First-principles data

Crystal  Symmetry  System  Functional  Remark  Result
C-type dysprosium oxide  -  Li at an interstitial site  r2SCAN  a lower state may be missing  unpaired electron number in the q = +1 state 0.0; unpaired electron number in the q = 0 state 1
zircon-type hafnium silicate  -  Si-site In  r2SCAN  -  unpaired electron number in the q = +3 state 0.0; unpaired electron number in the q = +2 state 1; unpaired electron number in the q = +1 state 0.0; unpaired electron number in the q = 0 state 1; unpaired electron number in the q = -1 state 0.0; unpaired electron number in the q = -3 state 0.0
Al<sub>7</sub>BN<sub>8</sub>  Cm  B-site Mg, an ordered alloy  r2SCAN  -  unpaired electron number in the q = 0 state 1; unpaired electron number in the q = -1 state 0.0
monoclinic hafnium oxide  P2<sub>1</sub>/c  Li at an interstitial site  r2SCAN  a lower state may be missing  unpaired electron number in the q = +1 state 0.0; unpaired electron number in the q = 0 state 1
ceria (CeO<sub>2</sub>)  Fm-3m  H at an interstitial site  r2SCAN  -  unpaired electron number in the q = +1 state 0.0; unpaired electron number in the q = 0 state 1; unpaired electron number in the q = -1 state 0.0
tetragonal perovskite barium titanate  -  Ti-site Al  r2SCAN  the perfect host is probably unstable at 0 K  unpaired electron number in the q = +1 state 0.0; unpaired electron number in the q = 0 state 1; unpaired electron number in the q = -1 state 0.0
silicon  -  vanadium at a substitutional site  r2SCAN  -  unpaired electron number in the q = -1 state 2; V site-projected magnetic moment inside the PAW augmentation sphere, defect charge -1 1.85 μ_B
α-quartz silica  P3<sub>2</sub>21  Si-site Nb  r2SCAN  the spin is unsure  unpaired electron number in the q = +1 state 0.0; unpaired electron number in the q = 0 state 1; unpaired electron number in the q = -1 state 0.0; unpaired electron number in the q = -2 state 1; Nb site-projected magnetic moment inside the PAW augmentation sphere, defect charge 0 0.71 μ_B; Nb site-projected magnetic moment inside the PAW augmentation sphere, defect charge -2 0.66 μ_B